When a barium-for-gallium substitution in beta-Ga₂O₃ in C2/m, monoclinic (tetrahedrally coordinated Ga site, charge state -1, free-carrier scattering neglected, defect concentration 1 × 10²⁰ cm⁻³, directionally averaged) is calculated with HSE06 (partly with r2SCAN force constants) + T-matrix and Boltzmann transport (remark: the same calculation in r2SCAN missed its lab check on dopants that give free carriers; the defect's scattering is probably a little low), the phonon thermal conductivity at 200 K is 13.4 W m-1 K-1, the phonon thermal conductivity at 400 K is 7.81 W m-1 K-1 and the phonon thermal conductivity at 600 K is 5.70 W m-1 K-1.

When a phosphorus-for-zinc substitution in cubic ZnTe (+1 charge state, 1 × 10²⁰ defects per cm³, excluding phonon scattering by free carriers) is calculated with r2SCAN + T-matrix and Boltzmann transport (remark: this method missed its lab check on dopants that give free carriers; the defect's scattering is probably a little low), the phonon thermal conductivity at 200 K is 9.90 W m-1 K-1, the phonon thermal conductivity at 400 K is 5.92 W m-1 K-1 and the phonon thermal conductivity at 600 K is 4.19 W m-1 K-1.